* AlF3 in the amorphous phase, top Al atom (originally bonded to 5 F) carrying 1 I (the surface has 1 F fewer), 1.39 nm² cell: r2SCAN+rVV10 (remark: one site of one small amorphous model) q_Bader(Al) 2.56 e, displacement of the Al atom away from the surface 0.03 Å, minimum bond length of the Al atom to the surface 1.80 Å, remaining surface coordination of the Al atom, ligands excluded 4